Calculated properties

Sb2GeO5 in Cmc21, orthorhombic
functional: PBEsol
bulk modulus: 63 GPa

TaMoPt2 in Pmmm, orthorhombic
functional: MACE-MPA-0 (machine-learned potential)
bulk modulus: 266 GPa

ordered InSb0.25As0.75 in Pm-3m, cubic
functional: HSE06
bulk modulus: 66 GPa

CoAu2CuSn2 in Immm, orthorhombic
functional: HSE06
remark: not the ground state; doubtful
bulk modulus: 94 GPa

FrPtClF5 in Cm
functional: PBEsol
bulk modulus: 9 GPa

ZrV2N in P4/nmm, tetragonal
functional: PET-MAD-S 1.6 (machine-learned potential)
bulk modulus: 195 GPa

HfZr3Sb2 in P1
functional: MACE-MPA-0 (machine-learned potential)
bulk modulus: 115 GPa

Pt2SnSiS2 in P21, monoclinic
functional: PBEsol
bulk modulus: 145 GPa

Zn3Al2Se6 in R3, rhombohedral
functional: PBEsol
bulk modulus: 45 GPa

BeAg2I3Br in Cm, monoclinic
functional: PBEsol
bulk modulus: 18 GPa

Al4S4TeSe in Cm
functional: HSE06+D3(BJ)
bulk modulus: 40 GPa

SnGe2SiO8 in C2/m, monoclinic
functional: PBEsol
bulk modulus: 228 GPa

Y3Pt2Ga in P4/mmm, tetragonal
functional: HSE06
bulk modulus: 94 GPa

BeAg2I4 in I-42m, tetragonal
functional: GFN1-xTB (tight binding)
bulk modulus: 16 GPa

Cs2PdSe2 in Immm, orthorhombic
functional: PBEsol
bulk modulus: 29 GPa

IrBiP in P21/c, monoclinic
functional: PBEsol
bulk modulus: 144 GPa